We ran r2SCAN+rVV10 on intermetallic ScHg2Sn (I4/mmm) and found that its compression modulus is 65 GPa.
When strontium iron antimonide (SrFe6Sb) (P-1) is calculated with r2SCAN meta-GGA, the density ρ is 6.30 g/cc, the decomposition energy (negative if stable) is 62 meV per atom, the crystal binding energy relative to isolated atoms is 4.27 eV atom⁻¹ and the N(EF) is 0.56 per eV per atom.
We ran PET-MAD, harmonic, on a structure that the potential relaxed and DFT didn't on niobium ruthenium sulfide (NbRuS4) (Pc) and found that its lowest Γ-point optical phonon frequency from a machine-learned potential (negative if imaginary) is 24 cm⁻¹, its maximum phonon frequency at Γ from a machine-learned interatomic potential (no NAC) is 418 cm⁻¹, its lowest cell-doubling zone-boundary phonon frequency (MLIP, imaginary modes shown as negative) is -34 cm⁻¹, its most negative phonon frequency (MLIP, 0 if no imaginary modes) is -34 cm⁻¹ and its phonon ω_max (MLIP) is 435 cm⁻¹.
When Au2Bi2YEuCeCaO12 (P1) is calculated with r2SCAN meta-GGA, the density ρ is 8.20 g/cc, the decomposition energy (negative if stable) is 66 meV per atom and the crystal binding energy relative to isolated atoms is 5.03 eV atom⁻¹.
We ran r2SCAN meta-GGA on CaC2As2 (Pm) and found that its average volume per atom is 17.8 Å³ per atom.
We ran r2SCAN+rVV10 on Au2GeSiP2 (P1) and found that its calculated energy band gap is 0.51 eV.
We ran r2SCAN meta-GGA on Ti3W2B4C3 (P-6m2) and found that its average volume per atom is 9.4 Å³ per atom.
When CoC4 (P-3m1) is calculated with r2SCAN+rVV10 (remark: the magnetic order is undecided), the maximum atomic magnetic moment μ_max is 1.97 μ_B, the spontaneous magnetization is 0.56 T, the abs((N_↑ − N_↓)/(N_↑ + N_↓)) at EF is 41 % and the ferromagnetic stabilization energy relative to the lowest competing magnetic order is 0.0 meV per magnetic atom.
We ran r2SCAN meta-GGA on intermetallic VCrRu2 (Fm-3m) and found that its formation energy per atom is -0.11 eV atom⁻¹.
When ZrNH (Pnma) is calculated with r2SCAN meta-GGA, the average volume per atom is 9.2 Å³ per atom.
When yttrium aluminum selenide (YAl3Se6) (P2/m) is calculated with r2SCAN+rVV10, the magnetization M is 0.00 μB per atom.
We ran HSE06 hybrid DFT on wurtzite InN (P63mc) and found that its calculated energy band gap is 0.67 eV. As measured, it has a band gap of 0.7 eV (approximate).
We ran r2SCAN meta-GGA on intermetallic Nb2InSn (P-6m2) and found that its magnetization M is 0.00 μB per atom.
We ran r2SCAN+U on manganese tungsten oxide (Mn3WO6) (Pc) and found that its compression modulus is 151 GPa.
We ran r2SCAN meta-GGA on a (332)-oriented NbO5P surface (I-4m2) (remark: perhaps lowered by a distortion) and found that its γ_surf is 1.28 J/m2.
We ran r2SCAN meta-GGA on a (11-20)-oriented Fe6Si2B surface (P-62m) and found that its γ_surf is 2.37 J/m2.
We ran HSE06 hybrid DFT on cesium chromium fluoride (CsCr2F6) (Imma) and found that its calculated minimum vertical gap between the valence and conduction bands is 0.36 eV.
We ran r2SCAN meta-GGA on VRu8Si7 (Pm-3m) and found that its Ru d-band centre (occupied states only) is -3.68 eV.
We ran r2SCAN+rVV10 on mercury bismuth phosphide (Hg3Bi2P4) (Cm) and found that its average volume per atom is 24.9 Å³ per atom.
When lithium manganese selenide (LiMnSe2) (Pnnm) is calculated with r2SCAN meta-GGA, the magnetization M is 1.00 μB per atom.
When InSbSiSe5 (P-1) is calculated with r2SCAN+rVV10, the density ρ is 4.95 g/cc, the decomposition energy (negative if stable) is 37 meV per atom and the crystal binding energy relative to isolated atoms is 3.43 eV atom⁻¹.
We ran r2SCAN+rVV10 on thallium selenide (Tl2Se) (P63/mmc) and found that its magnetization M is 0.00 μB per atom.
We ran r2SCAN+rVV10 on ZrSeS (P2/m) and found that its density ρ is 4.60 g/cc, its decomposition energy (negative if stable) is 3 meV per atom and its crystal binding energy relative to isolated atoms is 5.58 eV atom⁻¹.
When a (110)-oriented CsCl-type AuCs surface (Pm-3m) is calculated with r2SCAN meta-GGA, the γ_surf is 0.19 J/m2.
When indium vanadium telluride (In2VTe4) (P-3m1) is calculated with r2SCAN+rVV10 (remark: the magnetic order is undecided), the maximum atomic magnetic moment μ_max is 2.60 μ_B, the spontaneous magnetization is 0.00 T and the ferromagnetic stabilization energy relative to the lowest competing magnetic order is -1 meV per magnetic atom.
When gadolinium tungsten oxide (Gd2W2O9) (P21/c) is calculated with r2SCAN meta-GGA, the formation energy per atom is -2.98 eV atom⁻¹. When it is measured, the formation enthalpy is -3795 kJ/mol (298 K).
When intermetallic MgRu (P4/mmm) is calculated with r2SCAN meta-GGA, the formation energy per atom is 0.16 eV atom⁻¹.
When Li2V2P6O18·14H2O (P1) is calculated with r2SCAN+U, the spin-spiral energy gain over the lowest collinear state is 0.0 meV per magnetic atom, the deviation from collinearity of the nearest mutually rotated spins in the spin spiral is 0.00 ° and the spin-spiral rotation angle per unit length is 0 ° per nm.
We ran r2SCAN+rVV10 on Ni2TeS2 (P-3) and found that its maximum atomic magnetic moment μ_max is 0.28 μ_B, its spontaneous magnetization is 0.03 T and its abs((N_↑ − N_↓)/(N_↑ + N_↓)) at EF is 39 %.
When intermetallic TaIr2 (I41/amd) is calculated with r2SCAN meta-GGA, the formation energy per atom is -0.72 eV atom⁻¹.
When indium silicide (InSi) (Cccm) is calculated with DFT (PBEsol), the calculated energy band gap is 0.00 eV.
When intermetallic Sr3Mo2Al3 (Pmm2) is calculated with r2SCAN meta-GGA (remark: the magnetic order is undecided), the magnetization M is 0.01 μB per atom.